First-principles data

Task: estimate the r2SCAN+rVV10 result for the band of the Si-O stretch of OH bonded to Hf and Si (mixed with the motion of the slab's own bonds; one mode per cell) at the reacting site before the step O-HfCl3* + H2S → O-HfCl2(SH)* + HCl (earlier: HfCl4 binds at O-H and loses Cl as HCl) on hydroxylated α-cristobalite SiO₂(101) (single silanols, 4.9 OH/nm²) (1.6 nm² surface cell) (remark: less sure, as it couples to atoms that were held).
Answer: share of the named motion in the band 67 %

Q: What does r2SCAN+rVV10 give for the band of the twist of CH2 bonded to C and Si (mixed with the rock of CH3 bonded to C; the higher in wavenumber of 2 such; one mode per cell) at the reacting site after the step N-H* + Si(nPr)Cl3 → N-Si(nPr)Cl2* + HCl on (0001)-oriented β-Si₃N₄ with 6.0 NH₂ and 6.0 NH surface species per nm² (1.5 nm² surface cell) (remark: the product may have lower forms)?
A: The share of the named motion in the band is 35 %.